DFT results

| crystal | symmetry | case | functional | result |
|---|---|---|---|---|
| trigonal titanium silicide (TiSi2) | P3_212, no. 153 | palladium-for-silicon substitution (PdSi), 1 in 18 | rMS-RPBEl | N(E) within ~0.4 eV of EF 0.491 states/eV per atom |
| Co-Pt-Ni compound Co3Pt4Ni2 | - | (100)-oriented film, about 8 Å thick (on the ordered crystal's own axes), with Cu for the outermost Pt | PBEsol | magnetization M 0.89 μB per atom |